## monoclinic HfO2, V_{O}-W_{Hf} associate, charge 0, spin 1, on the O site with 4 Hf at a mean 2.20 Å, about C1 symmetry, nucleus: O with 1 W at 2.16 Å and 3 Hf at 2.17 to 2.20 Å, 2.16 Å from the atom with the most spin
HSE06 results
Fermi contact hyperfine coupling a_iso of ¹⁷O: 1.90 MHz
anisotropic ¹⁷O hyperfine coupling constant b (A∥ = a + 2b): 2.47 MHz
eQV_zz/h at the ¹⁷O nucleus: -1.88 MHz
quadrupole asymmetry parameter: 0.33
local spin population from Voronoi analysis: 0.059 electrons
s-orbital spin population in the atom's PAW sphere: -0.001 electrons

## ordered Hf0.5Zr0.5O2 (space group Pc), V_{O}-W_{Hf} associate, polar orthorhombic phase, Hf and Zr in alternate (001) planes, charge +3, spin 1/2, on the O site with 2 Hf and 2 Zr at a mean 2.19 Å, about C1 symmetry, nucleus: O with 1 W at 2.07 Å, 1 Hf at 2.23 Å and 2 Zr at 2.26 to 2.52 Å, 2.07 Å from the atom with the most spin
DD-PBE0 on HSE06 geometries results
Fermi contact hyperfine coupling a_iso of ¹⁷O: -1.22 MHz
anisotropic ¹⁷O hyperfine coupling constant b (A∥ = a + 2b): -7.25 MHz
eQV_zz/h at the ¹⁷O nucleus: 1.40 MHz
local spin population from Voronoi analysis: 0.059 electrons

## theta-Al2O3 (space group C2/m), Ga on Al's site next to N on O's site, charge 0, spin 1/2, on the Al site with 4 O at a mean 1.77 Å and the O site with 3 Al at a mean 1.79 Å, about C1 symmetry, nucleus: O with 3 Al at 1.75 to 1.88 Å, 2.85 Å from the atom with the most spin
r2SCAN on HSE06 geometries results
remark: in a test radical the isotropic part was over 25% off the all-electron value
Fermi contact hyperfine coupling a_iso of ¹⁷O: -2.68 MHz
anisotropic ¹⁷O hyperfine coupling constant b (A∥ = a + 2b): -2.69 MHz

## rutile GeO2, Zn_{Ge} defect, charge -1, spin 1/2, about D2h symmetry, nucleus: O with 2 Ge at 1.84 to 1.87 Å and 1 Zn at 1.95 Å, 1.95 Å from the atom with the most spin, mean of 4 alike
DD-PBE0 on HSE06 geometries results
Fermi contact hyperfine coupling a_iso of ¹⁷O: -37.0 MHz
anisotropic ¹⁷O hyperfine coupling constant b (A∥ = a + 2b): -29.5 MHz
eQV_zz/h at the ¹⁷O nucleus: 8.76 MHz
local spin population from Voronoi analysis: 0.175 electrons

## zircon-type HfSiO4, Mn_{Hf} defect, charge -2, spin 5/2, about D2d symmetry, nucleus: O with 1 Si at 1.60 Å, 1 Hf at 2.15 Å and 1 Mn at 2.17 Å, 2.17 Å from the atom with the most spin, mean of 4 alike
PBEsol on HSE06 geometries results
Fermi contact hyperfine coupling a_iso of ¹⁷O: -9.48 MHz
anisotropic ¹⁷O hyperfine coupling constant b (A∥ = a + 2b): -1.14 MHz
eQV_zz/h at the ¹⁷O nucleus: -2.46 MHz
local spin population from Voronoi analysis: 0.048 electrons

## beta-Ga2O3 (space group C2/m), Tc on Ga's site, charge +1, spin 3/2, on the Ga site with 6 O at a mean 2.00 Å, about Cs symmetry, nucleus: O with 2 Ga at 1.86 to 1.99 Å and 1 Tc at 1.97 Å, 1.97 Å from the atom with the most spin, mean of 2 alike
HSE06 results
Fermi contact hyperfine coupling a_iso of ¹⁷O: -1.84 MHz
anisotropic ¹⁷O hyperfine coupling constant b (A∥ = a + 2b): -3.45 MHz
eQV_zz/h at the ¹⁷O nucleus: 4.98 MHz
quadrupole asymmetry parameter: 0.41
local spin population from Voronoi analysis: 0.104 electrons
s-orbital spin population in the atom's PAW sphere: 0.001 electrons

## wurtzite ZnO (space group P6_3mc), Li_{i}-N_{O} associate, charge +1, spin 1/2, about Cs symmetry, nucleus: O with 1 Li at 1.92 Å and 4 Zn at 2.02 to 2.08 Å, 3.03 Å from the atom with the most spin, mean of 2 alike
HSE06 results
Fermi contact hyperfine coupling a_iso of ¹⁷O: -6.39 MHz
anisotropic ¹⁷O hyperfine coupling constant b (A∥ = a + 2b): -3.73 MHz
eQV_zz/h at the ¹⁷O nucleus: 0.34 MHz
quadrupole asymmetry parameter: 0.07
local spin population from Voronoi analysis: 0.020 electrons
s-orbital spin population in the atom's PAW sphere: 0.001 electrons

## baddeleyite (ZrO2), Ta_{Zr}-Mg_{Zr} associate, charge 0, spin 1/2, about C1 symmetry, nucleus: O with 1 Mg at 2.18 Å and 2 Zr at 2.20 to 2.26 Å, with the most spin
r2SCAN on HSE06 geometries results
remark: this charge is never the stable one; in a test radical the isotropic part was over 25% off the all-electron value
Fermi contact hyperfine coupling a_iso of ¹⁷O: -90.9 MHz
anisotropic ¹⁷O hyperfine coupling constant b (A∥ = a + 2b): -118 MHz

## B1 MgO, Mn_{Mg} defect, charge +2, spin 3/2, about Oh symmetry, nucleus: O with 6 Mg at 2.09 to 2.12 Å, 3.62 Å from the atom with the most spin, mean of 8 alike
r2SCAN on HSE06 geometries results
remark: in a test radical the isotropic part was over 25% off the all-electron value
Fermi contact hyperfine coupling a_iso of ¹⁷O: -0.40 MHz
anisotropic ¹⁷O hyperfine coupling constant b (A∥ = a + 2b): -0.25 MHz

## quartz (SiO2) (space group P3_221), Cu_{i}-C_{O} associate, charge +2, spin 1/2, about C1 symmetry, nucleus: O with 2 Si at 1.69 to 1.70 Å and 1 Cu at 1.89 Å, 3.24 Å from the atom with the most spin
r2SCAN on HSE06 geometries results
remark: may be spin-contaminated; in a test radical the isotropic part was over 25% off the all-electron value
Fermi contact hyperfine coupling a_iso of ¹⁷O: 7.10 MHz
anisotropic ¹⁷O hyperfine coupling constant b (A∥ = a + 2b): 2.44 MHz